Calculations on a sheet of SnSb2Te4 [R-3m] (1 layer) with DFT-LDA yield a conduction band minimum below the vacuum level of 4.52 eV. With HSE06@PBE, we obtain for the (112̄0) HgZnS₂ surface [P3m1, #156] (7.9 Å film) a conduction band minimum below the vacuum level of 4.07 eV. With WC+SOC, we obtain for the (110) zinc-blende gallium(III) arsenide surface [F4̄3m, #216] (4.1 Å film) a conduction band minimum below the vacuum level of 3.78 eV. As measured, the (110) surface of GaAs (F-43m) has an electron affinity of 4.07 eV (single crystal, (110) face, photoelectric threshold minus gap). With PBE+D3(BJ), we obtain for a sheet of In3GaSe4 [Pm] (1 layer) (remark: doubtful) a conduction band minimum below the vacuum level of 4.41 eV. With DFT-LDA, we obtain for the (110) tetragonal silver thiogallate surface (4.0 Å film) a conduction band minimum below the vacuum level of 3.99 eV. Calculations on the (10-10) surface of HgTe [P3221] (13.0 Å film) with GGA-PBEsol yield a conduction band minimum below the vacuum level of 4.05 eV. In experiments on HgTe (F-43m), the electron affinity is 5.5 eV. Calculations on the (111) surface of Cu2O [Pn-3m] (9.8 Å film) with r2SCAN meta-GGA yield a conduction band minimum below the vacuum level of 4.09 eV. Experimentally, Cu2O (cuprite, Pn-3m) has an electron affinity of 3.3 eV (approximate). Calculations on a sheet of indium monosulfide [P6₃/mmc, #194] (4 layers) with r²SCAN+D4 yield a conduction band minimum below the vacuum level of 4.66 eV.